Compound	System	Functional	Remark	Result
bare β-Si3N4(0001)	Si atom (bonded to 3 H and N) of intact adsorbed SiH3(NiPr2), coverage 0.67 per nm²	PBEsol ΔSCF on r2SCAN+rVV10 geometries	not checked against measurements; the surface is metastable, as it has a lower form; at best metastable, as a reacted form is lower	core-level Si 2p3/2 binding-energy shift (relative to Si bonded to 3 H and N in gaseous SiH3(NiPr2)) 1.09 eV
clean Pt(111)	Si atom (in SiH; bonded to H, and to 3 Pt of the surface) of reacted SiH2I2 (split into SiH (on Pt), H (on Pt) and 2 × I (on Pt)), coverage 0.94 per nm²	PBEsol ΔSCF on r2SCAN+rVV10 geometries	not checked against measurements; other products may be lower	core-level Si 2p3/2 binding-energy shift (relative to Si bonded to 2 H and 2 I in gaseous SiH2I2, after adding the adsorbate-free surface's work function) -2.40 eV